Formula & Space group & Case & Theory & Result & measured \\
\hline
RhAsS & Pca21 & - & r²SCAN & unit cell dimension a 5.808 angstrom; b lattice parameter 5.818 angstrom; unit-cell edge length c 5.799 angstrom; ρ 7.114 g cm⁻³; average nearest-neighbor distance 2.335 angstrom & RhAsS (pyrite-type derivative): density = 7.22 g/cm³ (298 K, X-ray density) \\
hexagonal ScV$_{3}$B$_{8}$ & P6/mmm, hexagonal & - & r²SCAN & unit cell dimension a 3.012 angstrom; unit-cell edge length c 12.60 angstrom; ρ 4.770 g cm⁻³; average nearest-neighbor distance 1.937 angstrom & - \\
tetragonal Ti$_{3}$Pd$_{5}$ & P4/mmm, tetragonal & under biaxial strain of +0.8% in the (110) plane & r²SCAN & unit cell dimension a 3.278 angstrom; unit-cell edge length c 11.54 angstrom; ρ 9.049 g cm⁻³; average nearest-neighbor distance 2.654 angstrom; shortest Ti–neighbor distance in the first coordination shell 2.600 angstrom; longest Ti bond length in the first coordination shell 3.278 angstrom & unstrained Ti3Pd5 (tetragonal tP8, P4/mmm): a = 3.263, c = 11.436 Å \\
NaHSe & R-3m & - & HSE & unit cell dimension a 4.677 angstrom; unit-cell edge length c 18.67 angstrom; ρ 2.902 g cm⁻³; average nearest-neighbor distance 1.946 angstrom & - \\